layered hexagonal (held flat) GaN with B on 16.7% of the cation sites, clamped to the wurtzite phase's (0001) plane at 0% biaxial strain, one quasi-random Ga40B8N48 cell | r2SCAN+rVV10 (remark: not checked against measurements) | energy relative to the wurtzite film 415.5 meV per formula unit